First-principles data

r2SCAN predicts that RbEuS2O8 (#15) (temp. 600 K) has a phonon thermal conductivity along the a axis of 0.46 W m⁻¹ K⁻¹, a lattice thermal conductivity along [010] of 0.97 W m⁻¹ K⁻¹ and a κL along c of 0.91 W m⁻¹ K⁻¹. r2SCAN gives Ca2Si9B36C (#8) (temp. 300 K) (remark: metallic, and in good metals electrons carry most of the heat; the lattice part leaves out scattering by electrons, so may be too high) a lattice heat conductivity of 32 W m⁻¹ K⁻¹, a lattice contribution to thermal conductivity in the isotopically pure limit of 33 W m⁻¹ K⁻¹, a lattice thermal conductivity κL for 100 nm grains of 9.2 W m⁻¹ K⁻¹, a lattice thermal diffusivity of 15 mm²/s, a volumetric specific heat at constant volume of 2.18 MJ/(m³ K) and an anharmonic linewidth/frequency (heat-capacity-weighted, %) of 0.34. r2SCAN gives barium silver chromium selenide (BaAgCrSe3) (#11) (temp. 300 K) a lattice heat conductivity of 1.1 W m⁻¹ K⁻¹, a lattice contribution to thermal conductivity in the isotopically pure limit of 1.1 W m⁻¹ K⁻¹, a lattice thermal conductivity κL for 100 nm grains of 0.78 W m⁻¹ K⁻¹, a lattice thermal diffusivity of 0.65 mm²/s, a volumetric specific heat at constant volume of 1.65 MJ/(m³ K) and an anharmonic linewidth/frequency (heat-capacity-weighted, %) of 4.8. r2SCAN+U gives cobalt oxide (Co2O3) (#61) (temp. 600 K) a phonon thermal conductivity along the a axis of 28 W m⁻¹ K⁻¹, a lattice thermal conductivity along [010] of 25 W m⁻¹ K⁻¹ and a κL along c of 20 W m⁻¹ K⁻¹. r2SCAN gives strontium aluminum oxide (SrAl4O7) (#15) (temp. 600 K) a lattice heat conductivity of 4.5 W m⁻¹ K⁻¹, a lattice contribution to thermal conductivity in the isotopically pure limit of 4.5 W m⁻¹ K⁻¹, a lattice thermal conductivity κL for 100 nm grains of 3.6 W m⁻¹ K⁻¹, a lattice thermal diffusivity of 1.6 mm²/s, a volumetric specific heat at constant volume of 2.80 MJ/(m³ K) and an anharmonic linewidth/frequency (heat-capacity-weighted, %) of 2.4. r2SCAN+rVV10 gives cesium samarium manganese selenide (CsSmMnSe3) (#63) (temp. 300 K) a lattice heat conductivity of 1.4 W m⁻¹ K⁻¹, a lattice contribution to thermal conductivity in the isotopically pure limit of 1.4 W m⁻¹ K⁻¹, a lattice thermal conductivity κL for 100 nm grains of 1.1 W m⁻¹ K⁻¹, a lattice thermal diffusivity of 1.1 mm²/s, a volumetric specific heat at constant volume of 1.29 MJ/(m³ K) and an anharmonic linewidth/frequency (heat-capacity-weighted, %) of 1.9. r2SCAN gives BiGeSbO6 (#149) (temp. 600 K) a lattice heat conductivity of 3.3 W m⁻¹ K⁻¹, a lattice contribution to thermal conductivity in the isotopically pure limit of 3.3 W m⁻¹ K⁻¹, a lattice thermal conductivity κL for 100 nm grains of 2.8 W m⁻¹ K⁻¹, a lattice thermal diffusivity of 1.1 mm²/s, a volumetric specific heat at constant volume of 2.99 MJ/(m³ K) and an anharmonic linewidth/frequency (heat-capacity-weighted, %) of 3.2. r2SCAN gives Ga3AlO6 (P-1) (at 600 K) a lattice heat conductivity of 7.3 W m⁻¹ K⁻¹, a lattice contribution to thermal conductivity in the isotopically pure limit of 7.3 W m⁻¹ K⁻¹, a lattice thermal conductivity κL for 100 nm grains of 5.0 W m⁻¹ K⁻¹, a lattice thermal diffusivity of 2.0 mm²/s, a volumetric specific heat at constant volume of 3.69 MJ/(m³ K) and an anharmonic linewidth/frequency (heat-capacity-weighted, %) of 2.6.